Task: estimate the PET-OMat-S (machine-learned potential) result for BaSrNb2O6 [Fm-3m] (at 2.5 GPa) (remark: without LO-TO splitting).
Answer: highest Γ-point phonon frequency 752 cm^-1

Q: What does DFT-HSE06 give for AgGa3As2Se2 [P-4m2, No. 115] ((110) plane strained biaxially by +2.4%) (remark: without LO-TO splitting)?
A: The highest Γ-point phonon frequency is 277 cm^-1.

Q: What does optB88-vdW give for HfPtS4 (hafnium platinum sulfide) [P-3m1, No. 164] ((0001) plane strained biaxially by -2%)?
A: The calculated bandgap energy is 0.62 eV.

Q: What does DFT-r2SCAN give for Nb4W [I4/m] (-0.75% biaxial strain in the (001) plane)?
A: The lowest q = 0 optical phonon frequency ν_opt (minus sign if imaginary) is 146.2 cm^-1.

Task: estimate the MACE-MPA-0 (machine-learned potential) result for RuAg4 intermetallic [R-3m, No. 166].
Answer: lowest q = 0 optical phonon frequency ν_opt (minus sign if imaginary) 38.41 cm^-1

Task: estimate the DFT (LDA) result for MoCo intermetallic [P4/mmm, No. 123] ((001) plane strained biaxially by -1%) (remark: without LO-TO splitting).
Answer: highest Γ-point phonon frequency 246 cm^-1

Q: What does r2SCAN+rVV10 give for CrZrAs2 [P-3m1]?
A: The electronic density of states near the Fermi level (within about 0.4 eV) is 0.422 states/eV per atom and the maximum spin magnetic moment on a single atom is 3.105 μ_B.

Task: estimate the SOGGA result for Zr2AgCu [P4/mmm].
Answer: average volume per atom 17.6 A^3/atom

Q: What does mBEEF give for YHfB4 [Immm]?
A: The calculated bandgap energy is 0.00 eV.

Task: estimate the DFT-PBEsol result for Cs5F4Br [C2/m, No. 12].
Answer: bulk modulus K 13 GPa

Q: What does B3PW91 give for CaY2SnO6 (calcium yttrium tin oxide) [R3, No. 146] ((10-10) plane strained biaxially by +4.5%)?
A: The calculated min. direct gap is 5.296 eV.

Task: estimate the DFT-r2SCAN result for SrMg2La intermetallic [P4/mmm, No. 123].
Answer: formation enthalpy -0.08 eV/atom

Task: estimate the LAK result for Y2Pd2CdHgGe4 [C222].
Answer: electronic density of states near the Fermi level (within about 0.4 eV) 0.230 states/eV per atom

Q: What does DFT-r2SCAN give for BaCdOPo [P63mc, No. 186] (remark: doubtful: two programs disagree under PBEsol)?
A: The static dielectric constant ε0 is 13.1.

Task: estimate the HISS result for ZnFeSb [P4/nmm] (on the lattice of CuFeSb).
Answer: electronic density of states near the Fermi level (within about 0.2 eV) 0.162 states/eV per atom, spin polarization P close to the Fermi level 24.10 % and maximum spin magnetic moment on a single atom 3.120 μ_B

Q: What does DFT-HSE06 give for Ti2MoNi [Fm-3m] (on the lattice of Ti2MoAl)?
A: The magnetic moment is 0.00 μB per atom.